Formula; Symmetry; Case; Theory; Remark; Result
bare Cu(111) slab; -; "C atom (bonded to 3 H and N; one of 2 alike) of intact adsorbed Me2NNH2, coverage 1.14 × 10¹⁴ cm⁻²"; r²SCAN on r²SCAN+rVV10 geometries; the hole is probably overscreened in this small cell; "Bader charge of C with the core hole (hole charge included) -0.81 e; Bader electrons gained by the adsorbate upon core-hole creation (overestimates the charge transfer) 0.44"
cod adsorbed on Rh(111); -; cod: 1,5-cyclooctadiene; rev-vdW-DF2; -; "ΔZPVE on adsorption -0.07 eV; adsorbate net charge from Bader charge analysis -0.07 e; work function change upon adsorption at one adsorbate per 1.01 nm² -1.43 eV; highest-frequency harmonic mode of the adsorbate 2971 cm-1"
[In(H2PO4)(H2O)5]2+ (solvent: water); -; "octahedral, singlet, ligand bound by 1 phosphoryl O, protonated at phosphoryl O ×2; ligand, in any protonation state: phosphate"; ωB97M-V/SMD//B3LYP-D4 with 12 explicit outer waters; -; total IAO charge on the outer water molecules 0.74 e
purple gold; Fm-3m; off-stoichiometric, +0.2 at.% Al; PBEsol + transition-state theory with r²SCAN vibrations; "the same calculation in r2SCAN missed its lab check on diffusion in compounds; a lower path may exist"; "activation energy for net-transport (not tracer) diffusion of Au at 300 °C 2.49 eV; log10 of the mass-transport (non-tracer) diffusion coefficient of Au in cm²/s at 100 °C -35.8; log10 of the mass-transport (non-tracer) diffusion coefficient of Au in cm²/s at 300 °C -24.1; log10 of the mass-transport (non-tracer) diffusion coefficient of Au in cm²/s at 400 °C -20.9"
C dangling bond back-bonded to three Si atoms near the interface of SiO2 on the polar (0001) and (000-1) faces of 4H-SiC; -; 0.8 Å into the 4H-SiC from interface 2, the C face, (000-1), of 4H-SiC against SiO2, total charge 0, reaction: C-H → bare C + H in a nearby bond; HISS; "one path at one site in one model; the same calculation in HSE06 missed its lab check"; "energy barrier from the initial state to the transition state 3.85 eV; reverse activation energy 0.43 eV; energy change of the reaction (products minus reactants) 3.42 eV"
nonpolar orthorhombic Pbcn polymorph of HfO2 at an Sn cation fraction of 37.5%; -; fully relaxed Hf20Sn12O64 supercell, one special quasi-random structure; GGA-PBEsol; not checked against measurements; "shortest pseudocubic lattice parameter 4.870 Å; pseudocubic lattice parameter bpc, with apc ≤ bpc ≤ cpc 5.203 Å; max(apc, bpc, cpc) 5.715 Å"
monoclinic HfO2(010) between Mo(110) electrodes with 5.6 more O per nm²; -; "Mo atom (bonded to 1 O at 2.00 Å and 10 Mo at 2.57 to 3.18 Å; in the electrode's outer plane) in a stack"; PBEsol ΔSCF on r²SCAN geometries; "atoms' shifts narrowly missed their lab check; one small model of the interface"; "binding energy of the molybdenum 3d5/2 core level from the Fermi energy, calibrated using one experimental line 228.03 eV; EB(Mo 3d) − mean EB(Mo 3d, electrode interior) -0.16 eV; Mo 3d XPS shift (initial-state part, referenced to the average peak position inside the electrode) -0.04 eV; Mo 3d final-state shift (screening part only) relative to the electrode-interior mean -0.12 eV"
amorphous In-Ga-Zn oxide (In:Ga:Zn = 5:1:6); -; "In atom (with a share of the trapped electrons; neighbours O at 2.18, 2.25 and 2.27 Å; nearest metal Zn at 2.56 Å; 3.16 Å from the defect) at an O vacancy holding one H (charge -1; as H on metal; the missing O was bonded to 2 In and 2 Zn; nearest metals Zn at 1.9 Å, In at 2.1 Å, In at 2.1 Å, Zn at 2.5 Å and In at 3.2 Å)"; r²SCAN; "a learned potential made the glass; it may ionize in a larger cell; metals trap two of the electrons, and in HSE06 such forms are almost never as stable as charge +1"; change in atomic-sphere s occupancy Δns (same atom, with the defect minus without) 0.26
amorphous InGaZnO_x (In/Ga/Zn molar ratio 5/1/3); -; "Zn atom (bonded to 4 O; to 5 O without the defect; 2.29 Å from the defect) at an O vacancy (charge +2; the missing O was bonded to 1 In, 1 Ga and 2 Zn; nearest metals Zn at 2.0 Å, Zn at 2.3 Å, In at 2.6 Å, Ga at 2.9 Å and Ga at 3.2 Å)"; r²SCAN; "not checked against measurements; a learned potential made the glass; includes a lasting rearrangement of the glass; without the cell's charged background, about 0.2 eV higher per unit of positive charge; with the core hole its sign may differ"; "Zn 1s binding energy shift in the initial-state approximation, relative to the Zn mean in the pristine film -0.16 eV; initial-state contribution to the Zn 1s binding energy shift, referenced to the same atom with no defect present 0.40 eV"
gaseous CH3I⁻; -; doublet, in loosely held pieces, anion of: iodomethane; ωB97X-D3(BJ); -; "C-H distance (min.) 1.085 Å; interatomic distance d(C-I) 4.182 Å"
superlattice of alternating (111) layers of perovskite SrTiO3 and CaHfO3; -; alternating 3 and 1 cation planes, zero stress; HSE06 on r²SCAN+rVV10 geometries; not checked against measurements; energy of formation from the perovskites, 0.75 SrTiO3 + 0.25 CaHfO3 93.7 meV per formula unit
bare Mo(110); -; "trimethylindium adsorbed on a full inhibitor layer of butanethiol (bound by BuSH → C4H9S* + ½ H2; 5.9 per nm²), 1.54 nm² cell, gas at 10 Pa"; transition-state theory on optB88-vdW//r²SCAN+rVV10; "not checked against measurements; with estimated vibrations"; log10 of the equilibrium site occupancy (fraction of sites) by the intact molecule at 250 °C, neglecting reactions -7.9
Ni3Si; Pm-3m; N trapped at a vacancy of Ni, N next to 5 Ni, including the vacancy's formation, N taken from NH3 with release of H2, removed Ni referred to the pure element; RPBE on rescaled r²SCAN geometries; not checked against measurements; "dissolution energy neglecting zero-point vibrations 3.69 eV; heat of solution with the ZPE correction calculated in r2SCAN 3.31 eV"
a-Si3N4 with an areal density of 4.3 per nm² for NH2 and 4.3 per nm² for NH; -; inhibitor layer of butanal (bound by butanal → C4H8O*, opening a bond of the surface), 1.16 nm² periodic slab model; rev-vdW-DF2//r²SCAN+rVV10; "r2SCAN+rVV10 missed its lab check on layers' densities and losses; one more molecule would fit; one patch of a glass that a learned potential made; the slab has a lower form; this layer may not form"; saturation coverage, until sites run out or further molecules gain over 0.5 eV less than the first 0.9 molecules per nm²
4H-SiC(0001), with one OH on each top Si atom; -; bis(ethylcyclopentadienyl)ruthenium adsorbed, 0.98 nm² cell; transition-state theory on ωB97M-V//r²SCAN+rVV10; "not checked against measurements; on the hexagonally stacked one of this polytype's two terraces"; "Arrhenius activation energy for molecular desorption (250 °C) 0.78 eV; log10 of the rate constant for non-dissociative desorption in s⁻¹ at 150 °C 8.2; log10 of the rate constant for non-dissociative desorption in s⁻¹ at 250 °C 10.0; log10 of the rate constant for non-dissociative desorption in s⁻¹ at 350 °C 11.2; log10 of the rate constant for non-dissociative desorption in s⁻¹ at 450 °C 12.0"
slab model of the tetragonal ZrO2 (101) surface (P42/nmc, free-standing, 5 cation layers); -; indexed with a = 3.6 Å, b = 3.6 Å, c = 5.2 Å, coverage of 5 H2O per 45 Å² on each surface; r²SCAN on r²SCAN+rVV10 geometries; not checked against measurements; "formation energy relative to monoclinic P21/c bulk and gas-phase H2O at 0 K -76.8 meV per cation; parent bulk phase energy with the monoclinic (P21/c) bulk set to zero 79.8 meV per cation"